First-principles data

- hexagonal lithium peroxide (space group #194), biaxial ε$_{∥}$ = -1.5%, (0001) plane: GGA-PBEsol lowest optical-branch frequency at the BZ center (negative for an imaginary mode) 136.5 1/cm, average ε$_{∞}$ 3.225, n$_{∞}$ (orientational average) 1.796, optical birefringence (extraordinary minus ordinary) 0.347
- GeY$_{2}$O$_{4}$ (space group #139): MACE-MPA-0 (machine-learned potential) lowest optical-branch frequency at the BZ center (negative for an imaginary mode) -151.3 1/cm
- aluminum arsenide (AlAs), -1.5% uniaxial deformation along [111]: MACE-MPA-0 (machine-learned potential) lowest optical-branch frequency at the BZ center (negative for an imaginary mode) 331.9 1/cm
- Hg$_{2}$SeTe (space group #156), +1% uniaxial deformation along [11$\bar{2}$0]: GGA-PBEsol lowest optical-branch frequency at the BZ center (negative for an imaginary mode) 17.95 1/cm
- YInN$_{2}$ (space group #166): GGA-PBEsol lowest optical-branch frequency at the BZ center (negative for an imaginary mode) 108.9 1/cm, average ε$_{∞}$ 8.816, n$_{∞}$ (orientational average) 2.969
- Sc$_{3}$C$_{2}$Br (space group #164), cell parameters taken from Sc$_{3}$C$_{2}$Cl: GGA-PBEsol lowest optical-branch frequency at the BZ center (negative for an imaginary mode) 101.0 1/cm
- WSSe, two-dimensional structure, in-plane strain: +1%, biaxial: PET-OMat-S (machine-learned potential) lowest optical-branch frequency at the BZ center (negative for an imaginary mode) 195.6 1/cm
- Hf2SnSiO8 (space group I-4m2): GGA-PBEsol lowest optical-branch frequency at the BZ center (negative for an imaginary mode) 48.01 1/cm, average ε$_{∞}$ 4.344, n$_{∞}$ (orientational average) 2.084, optical birefringence (extraordinary minus ordinary) 0.131
- sinoite (disilicon dinitride oxide), -1% uniaxial deformation along [100]: LDA lowest optical-branch frequency at the BZ center (negative for an imaginary mode) 174.1 1/cm
- Al$_{2}$PAs (space group #156): GGA-PBE lowest optical-branch frequency at the BZ center (negative for an imaginary mode) 62.62 1/cm
- ZrTiS$_{4}$ (space group #164), applied [0001]–[1$\bar{1}$00] shear of +1.8%: optB88-vdW lowest optical-branch frequency at the BZ center (negative for an imaginary mode) -63.31 1/cm
- PdPt2 (space group P-3m1), on the lattice of PdNi2: PET-OMat-S (machine-learned potential) lowest optical-branch frequency at the BZ center (negative for an imaginary mode) 113.3 1/cm
- Sc2Ge2Te5 (space group P-3m1): r2SCAN+rVV10 lowest optical-branch frequency at the BZ center (negative for an imaginary mode) -28.77 1/cm
- Hf$_{3}$Sn$_{3}$N$_{8}$ (space group #174): PET-OMAD-S (machine-learned potential) lowest optical-branch frequency at the BZ center (negative for an imaginary mode) -219.1 1/cm
- InGaN2 (space group R3m): r²SCAN lowest optical-branch frequency at the BZ center (negative for an imaginary mode) 106.4 1/cm
- SnSi$_{3}$Ge$_{4}$ (space group #215), biaxial ε$_{∥}$ = -2%, (001) plane: MACE-MPA-0 (machine-learned potential) lowest optical-branch frequency at the BZ center (negative for an imaginary mode) 78.60 1/cm